DFT results

PBE run on tetragonal La4Pd3Sb8 [P-42m] finished: volume = 27 Å^3/atom